Computed values

With PBEsol on HSE06 geometries, we obtain for Ba on Hf's site next to interstitial F in monoclinic HfO2 [P21/c] (charge 0, spin 1/2, about C1 symmetry, nucleus: O with 3 Hf at 2.05 to 2.16 Å and 1 O at 2.33 Å, 2.33 Å from the atom with the most spin) (remark: a lower, rearranged state exists) a ¹⁷O A_iso of -20.1 MHz, a uniaxial hyperfine constant b of the oxygen-17 nucleus (A∥ = a + 2b) of -32.1 MHz, an electric quadrupole interaction constant eQV_zz/h of O-17 of -2.60 MHz and a spin density integrated over the atom's Voronoi cell of 0.205 electrons.